{"compound": "cubic iridium", "space_group": "No. 225", "system": "random distribution of interstitial nitrogen, c = 2.9/100 per lattice site", "method": "GGA-PBEsol", "mass per unit volume [g/cm3]": 22.2, "volumetric strain with respect to the ideal crystal with an equal number of sites (error bar of at least 0.5 percentage points) [%]": 2.1}
{"compound": "Mo36Si18N46, amorphous phase", "system": "spin-unpolarized", "method": "RPBE on rescaled r2SCAN cells", "remark": "not checked against measurements; a learned potential made the glass", "specific mass [g/cm3]": 6.41}
{"compound": "solid Mo(C11H14)(CO)3 (C11H14 has SMILES CC1Cc2ccccc2C1C)", "system": "molecular crystal, space group P212121, 4 formula units per primitive cell, hypothetical packing copied from the Cr analogue", "method": "rev-vdW-DF2", "volumetric mass density [g/cm3]": 1.633, "smallest lattice constant [angstrom]": 7.390, "intermediate unit cell dimension [angstrom]": 9.883, "largest lattice constant [angstrom]": 18.171}
{"compound": "solid Y(C5Me5)2(C6H8N) (C6H8N has SMILES Cc1ccc(C)[n-]1)", "system": "P21/c molecular crystal with 4 formula units in the primitive unit cell", "method": "rev-vdW-DF2", "volumetric mass density [g/cm3]": 1.334, "unique-axis length [angstrom]": 15.190}
{"compound": "amorphous Ta75Si25", "method": "r²SCAN", "remark": "not checked against measurements; a learned potential made the glass", "density [g/cm³]": 13.92, "rough bulk modulus [GPa]": 210}
{"compound": "crystalline Ga(C2H7N)H3 (C2H7N SMILES: CNC)", "system": "C2/c molecular crystal with 4 formula units in the primitive unit cell", "method": "rev-vdW-DF2", "volumetric mass density [g/cm3]": 1.479, "unique-axis length [angstrom]": 6.316, "lowest zone-centre optical phonon wavenumber [cm-1]": 38}
{"compound": "solid Mg2(dmamp)2(acac)2", "system": "crystal of discrete molecules packed in P-1, 1 f.u. in the primitive cell", "method": "rev-vdW-DF2", "volumetric mass density [g/cm3]": 1.198, "lowest zone-centre optical phonon wavenumber [cm-1]": 28}
{"compound": "cubic Al1 Pd1", "space_group": "No. 198", "system": "randomly distributed Pd vacancies, concentration 12% on the palladium sublattice, 6.2 per 100 sites overall", "method": "GGA-PBEsol", "mass per unit volume [g/cm3]": 7.13, "volumetric strain with respect to the ideal crystal with an equal number of sites (error bar of at least 0.5 percentage points) [%]": -1.7}
{"compound": "wurtzite GaN alloyed with Sr and Si at 4.17% and 4.17% of the cation sites, respectively", "system": "unstressed, disorder represented by a single Ga44Sr2Si2N48 quasirandom cell", "method": "r2SCAN+rVV10", "mass per unit volume [g/cm3]": 5.967, "effective polar phonon frequency for E ⊥ c [cm-1]": 543, "effective frequency of polar phonons polarized along c [cm-1]": 518}
{"compound": "tin-doped monoclinic HfO2, S.G. P21/c, 3.12% cation-site doping, 1.56% of O sites vacant and uncompensated", "system": "unstressed, disorder represented by a single Hf31SnO63 quasirandom cell", "method": "r2SCAN+rVV10", "mass per unit volume [g/cm3]": 10.110, "effective polar phonon wavenumber [cm-1]": 338}
{"compound": "polar orthorhombic (Pca21) Hf0.5Zr0.5O2", "system": "(101) film, +1% epitaxial strain, one Hf16Zr16O64 SQS supercell", "method": "r2SCAN+rVV10", "mass per unit volume [g/cm3]": 8.180, "effective polar phonon wavenumber [cm-1]": 300}
{"compound": "Hf0.5Zr0.5O2:Ni (6.25 cat%) in the monoclinic P21/c phase with compensating V_O on 3.12% of sites", "system": "unstressed, disorder represented by a single Hf15Zr15Ni2O62 quasirandom cell", "method": "r2SCAN+rVV10", "mass per unit volume [g/cm3]": 7.747, "effective polar phonon wavenumber [cm-1]": 349}
{"compound": "Pca2₁ ZrO2 with 6.25% Ni on cation sites, compensated by vacancies on 3.12% of O sites", "system": "unstressed, disorder represented by a single Zr30Ni2O62 quasirandom cell", "method": "r2SCAN+rVV10", "mass per unit volume [g/cm3]": 5.905, "effective polar phonon wavenumber [cm-1]": 286}
{"compound": "orthorhombic titanium disilicide", "space_group": "No. 70", "system": "P randomly substituted for Si, concentration 9% on the silicon sublattice, 6.2 per 100 sites overall", "method": "GGA-PBEsol", "mass per unit volume [g/cm3]": 4.22, "volumetric strain with respect to the ideal crystal with an equal number of sites (error bar of at least 0.5 percentage points) [%]": -0.6}
{"compound": "solid Ru(C5Me5)(S2CNMe2)(CO)", "system": "molecular crystal, space group P-1, 4 formula units per primitive cell", "method": "rev-vdW-DF2", "volumetric mass density [g/cm3]": 1.609}
{"compound": "monoclinic Hf0.5Zr0.5O2, space group P21/c, with Ce substituted on 6.25% of the cation sublattice", "system": "film constrained in plane to the (001) net of the polar phase, biaxially strained by -3%, own lowest-energy orientation, alloy modeled by one Hf15Zr15Ce2O64 SQS", "method": "r2SCAN+rVV10", "mass per unit volume [g/cm3]": 8.224, "effective polar phonon wavenumber [cm-1]": 363}
{"compound": "wurtzite GaN with Mg on 8.33% of the cation sites and Si on 8.33% of the cation sites", "system": "(0001) film at 0% biaxial strain, one quasi-random Ga40Mg4Si4N48 cell", "method": "r2SCAN+rVV10", "mass per unit volume [g/cm3]": 5.658, "effective polar phonon frequency for E ⊥ c [cm-1]": 556, "effective frequency of polar phonons polarized along c [cm-1]": 532}
{"compound": "solid Ti(C5Me5)(C3H3N2)3 (C3H3N2 has SMILES c1cn[n-]c1)", "system": "C2/c molecular crystal with 4 formula units in the primitive unit cell", "method": "rev-vdW-DF2", "volumetric mass density [g/cm3]": 1.382, "unique-axis length [angstrom]": 13.142}
{"compound": "wurtzite AlN alloyed with Sr and Ti at 25% and 25% of the cation sites, respectively", "system": "unstressed, disorder represented by a single Al24Sr12Ti12N48 quasirandom cell", "method": "r2SCAN+rVV10", "mass per unit volume [g/cm3]": 3.952, "effective polar phonon frequency for E ⊥ c [cm-1]": 502, "effective frequency of polar phonons polarized along c [cm-1]": 429}
{"compound": "solid Sn(C6H12NS2)2(C4H9)2 (C6H12NS2 has SMILES CCCCN(C)C(=S)[S-], C4H9 has SMILES [CH2-]CCC)", "system": "C2/c molecular crystal with 2 formula units in the primitive unit cell", "method": "rev-vdW-DF2", "volumetric mass density [g/cm3]": 1.415, "unique-axis length [angstrom]": 7.036, "lowest zone-centre optical phonon wavenumber [cm-1]": 18}
{"compound": "polar orthorhombic (Pca21) Hf0.5Zr0.5O2 with Mg on 9.38% of the cation sites and compensating vacancies on 4.69% of the O sites", "system": "stress-free, one quasi-random Zr15Hf14Mg3O61 cell", "method": "r2SCAN+rVV10", "mass per unit volume [g/cm3]": 7.676, "effective polar phonon wavenumber [cm-1]": 283}
{"compound": "tetragonal (P42/nmc) HfO2 with Si on 6.25% of the cation sites and uncompensated vacancies on 1.56% of the O sites", "system": "stress-free, one quasi-random Hf30Si2O63 cell", "method": "r2SCAN+rVV10", "remark": "the tetragonal cell is distorted, and is tetragonal only on average", "mass per unit volume [g/cm3]": 10.170, "effective polar phonon wavenumber [cm-1]": 211}
{"compound": "monoclinic (P21/c) ZrO2 with Ce on 12.5% of the cation sites, the dopants successively filling adjacent cation planes perpendicular to the polar phase's b axis", "system": "no external stress, supercell composition Zr28Ce4O64", "method": "r2SCAN+rVV10", "mass per unit volume [g/cm3]": 5.992, "effective polar phonon wavenumber [cm-1]": 330}
{"compound": "tetragonal niobium trialuminide", "space_group": "No. 139", "system": "randomly distributed Nb vacancies, DO22 structure, 3.1 defects/100 lattice sites = 12% of Nb positions", "method": "GGA-PBEsol", "mass per unit volume [g/cm3]": 4.31, "volumetric strain with respect to the ideal crystal with an equal number of sites (error bar of at least 0.5 percentage points) [%]": -0.4}